First-principles data

crystal  system  functional  remark  reaction energy (each species adsorbed separately) [eV]
loss of one H atom from adsorbed CH3C(C)C(CH)CH3 to the Ru(0001) surface, leaving CH3C(C)C(C)CH3* and H*  -  rev-vdW-DF2  not checked against measurements  -0.27
the reaction NH3* → NH2* + H* on Mo(110) precovered with 4.5 N(CH3)2 per nm²  1.12 nm² cell  r2SCAN+rVV10//rev-vdW-DF2  not checked against measurements; the layer rearranges into a higher form than its reference, and a lower one may exist  -1.17